First-principles data

When the (Ti_Hf–Y_Hf) defect complex in HfO2 (hafnium oxide) [Pca2_1] (spin-1/2 center with charge 0 and roughly C1 symmetry) is calculated with PBEsol on HSE06 geometries (remark: a lower, rearranged state exists; the electron may be partly the host's own), the total spin population on the Hf atoms is -0.02 electrons, the total spin population on the O atoms is 1.04 electrons, the total spin population on the Ti atoms is -0.02 electrons and the total spin population on the Y atoms is 0.00 electrons.